DFT results

Task: estimate the DFT (LDA) result for B2 AlCo (shear strain of +3.6% between the [110] and [001] directions).
Answer: density of states within about 0.2 eV of the Fermi level 0.504 states/eV per atom, mean Fermi velocity 3.076 10⁵ m/s, energy relative to the unstrained cell 7.201 meV/atom and shear stress 5.877 GPa

Task: estimate the rev-vdW-DF2 result for Ni4Ti (space group I4/m).
Answer: density of states within about 0.2 eV of the Fermi level 1.291 states/eV per atom

Q: What does optB86b-vdW give for ZrLaSi (space group P4/nmm)?
A: The density of states within about 0.2 eV of the Fermi level is 1.288 states/eV per atom.

Q: What does DFT (LDA) give for Ti4CO (space group P2/m)?
A: The density of states within about 0.2 eV of the Fermi level is 0.932 states/eV per atom.